Calculated properties

* amorphous Ga-Zn mixed oxide with a molar Ga-to-Zn ratio of 1:1, Ga atom (bonded to 4 O; 2.82 Å from the defect) at an O vacancy holding one H (charge +1; as H on metal; the missing O was bonded to 2 Ga and 1 Zn; nearest metals Ga at 1.8 Å, Zn at 2.0 Å, Ga at 2.8 Å, Ga at 3.5 Å and Ga at 3.6 Å): LAK on r²SCAN geometries (remark: such values missed their lab check; a learned potential made the glass) NQCC C_Q for Ga-71 25.2 MHz
* HCOOH* → CHOH* + O* on Ru(0001) precovered with 5.9 Cl/nm², 1.02 nm² cell: r²SCAN+rVV10//rev-vdW-DF2 (remark: the same calculation in rev-vdW-DF2 missed its lab check on clean surfaces' barriers; any barrier to entering the layer is left out) ETS − E(gas-phase reactant) 0.02 eV
* m-HfO2, (H(i) + In(Hf)) complex, net spin 1 μB at charge +1 and 0 μB at charge 0: HISS (remark: such values missed their lab check) effective harmonic phonon energy of the q = +1 potential energy curve in the +1/0 configuration coordinate diagram 28 meV, relaxation energy in charge state 0, from the equilibrium geometry of charge state +1 1.64 eV, S (q = 0, from the q = +1 geometry) 47, effective harmonic phonon energy of the q = 0 potential energy curve in the +1/0 configuration coordinate diagram 31 meV, PL band width W(0 K) for electron capture by the +1 state 0.61 eV
* the second transition state in the aqueous cleavage of the Si-Si bond of Si(SiH3)F2-SiH3 (a cluster model of silicon) by water, 4 further explicit waters, in pure water, associative path; at this point: Si-Si breaks and H transfer: B3LYP-D4/C-PCM Si–Si distance to the leaving group 3.422 Å, imag. freq. (abs. value) 74 cm-1
* intermetallic TiAl3 [#139], D022 structure, in shear on (001) along [110], other stresses relaxed: r²SCAN length of the most stretched Ti–Al bond at 0% shear strain 2.869 Å, length of the most stretched Ti–Al bond at 1.4% shear strain 2.884 Å, length of the most stretched Ti–Al bond at 3.5% shear strain 2.909 Å, length of the most stretched Ti–Al bond at 7% shear strain 2.954 Å, length of the most stretched Ti–Al bond at 10.5% shear strain 3.003 Å, length of the most stretched Ti–Al bond at 14% shear strain 3.057 Å
* a-InGaZnO (In:Ga:Zn = 2:3:1), Ga atom (bonded to 5 O; 3.79 Å from the defect) at an O vacancy holding one H (charge -1; as H on metal; the missing O was bonded to 1 In, 2 Ga and 1 Zn; nearest metals In at 1.6 Å, Ga at 2.0 Å, Ga at 2.1 Å, Zn at 2.7 Å and Ga at 3.5 Å): LAK on r²SCAN geometries (remark: such values missed their lab check; a learned potential made the glass; it may ionize in a larger cell; metals trap two of the electrons, and in HSE06 such forms are almost never as stable as charge +1) NQCC C_Q for Ga-71 10.7 MHz
* AlN (P63mc) with C on 2.78% of the Al sites (1.3×10²¹ cm⁻³), periodic array of neutral dopants, at the undoped r2SCAN lattice, site symmetry m, no spin-orbit coupling: TASK on r²SCAN geometries (remark: not checked against measurements) majority-spin energy shift due to doping of the lowest-lying state of the split conduction band bottom -0.384 eV, spectral weight of the lowest level arising from conduction-band-edge splitting in the majority-spin channel 62 %, doping-induced shift of the second-lowest sublevel of the split conduction band edge (majority spin) 0.538 eV, majority-spin weight of the second-lowest level split from the CBM 33 %
* Ge [#227], ordered alloy with Zn substituting for 1 of 16 Ge atoms, neutral Ge15Zn cell of symmetry F-43m, in tension along [111], other stresses relaxed: r²SCAN true stress at 1% elongation 1.16 GPa, true stress at 2.5% elongation 2.72 GPa, true stress at 5% elongation 5.14 GPa, true stress at 7.5% elongation 7.56 GPa, true stress at 10% elongation 9.85 GPa, true stress at 12.5% elongation 11.7 GPa